Simulation summary

anatase modification of TiO$_2$, (100) film at -2% biaxial strain, space group Imma, the ideal anatase cell's axes
functional: PBEsol on r²SCAN+rVV10 geometries
remark: this method missed its lab check
optical permittivity along a: 6.66
optical permittivity along b: 7.06
optical permittivity along c: 6.20

HfZrO4 [P21], interstitial C, an ordered alloy
functional: DD-RSH-CAM
remark: a lower state may be missing; a charge may not be stable; this method missed its lab check
transition level above valence band (+2/+1): 4.09 eV
transition level below conduction band (+2/+1): 2.65 eV
transition level above valence band (+1/0): 4.15 eV
transition level below conduction band (+1/0): 2.59 eV
transition level above valence band (0/-1): 4.24 eV
transition level below conduction band (0/-1): 2.50 eV

otherwise H-terminated Si(001)-2×1, band of the antisymmetric deformation of SiH3 bonded to Ge (2 modes per cell) at the reacting site after the step SiH4(g) → SiH3* + H* (at the two atoms of one dimer (bare Si and bare Ge)), 2.4 nm² per periodic cell
functional: rev-vdW-DF2
remark: not checked against measurements; the product may have lower forms
infrared intensity (per cell, field normal to the surface): 3.3 km/mol

surface reaction HCl(ads) → Cl(ads) + H(ads) on Mo(110)
functional: optB88-vdW//rev-vdW-DF2
remark: the same calculation in rev-vdW-DF2 missed its lab check; probably too high; no saddle, as the path falls straight to the products
energy of the proposed path's top above the adsorbed reactant: 0.15 eV
energy of the proposed path's top relative to the gas-phase reactant: -0.23 eV

Mo dissolved interstitially in a-SiCN:H with 39% H, average of the lowest-energy sites of the cells
functional: PBEsol on r²SCAN geometries
remark: not checked against measurements; the glass is a bond-switching model; this method may prefer other sites
transition level above valence band (+2/+1): 0.29 eV
transition level above valence band (+1/0): 0.99 eV

amorphous ternary oxide containing indium and gallium in a mole ratio of 2 to 1, In atom (with a share of the trapped electrons; neighbours O at 2.10, 2.14, 2.16 and 2.32 Å; nearest metal In at 2.79 Å; 2.38 Å from the defect) at interstitial H (charge -1; as a hydroxyl; nearest metals Ga at 2.4 Å, In at 2.4 Å, Ga at 2.4 Å, In at 2.7 Å and Ga at 2.7 Å)
functional: r²SCAN
remark: such values missed their lab check, which had only other elements; a learned potential made the glass; the structure isn't a minimum in HSE06; metals trap two of the electrons, and in HSE06 such forms are almost never as stable as charge +1
quadrupole coupling C_Q of ¹¹⁵In: 367 MHz
field-gradient asymmetry η: 0.40

aqueous half-reaction [MoCl(OH)3(H2O)2] + e⁻ ⇌ [MoCl(OH)3(H2O)2]⁻
functional: LC-ωPBE-D3(BJ)/SMD//B3LYP-D4 with no outer waters and a literature proton hydration energy
remark: the same calculation in ωB97M-V/SMD missed its lab check; the method's mean absolute error on like measurements is 0.44 V; a structure keeps a stray imaginary mode
standard reduction potential vs SHE: -0.87 V

free pair of neutral lithium and silicon atoms, most stable electronic state found, E = 0 for the dissociated atoms
functional: scalar-relativistic LDA
remark: not checked against measurements
interaction energy (2 Å apart): -1.695 eV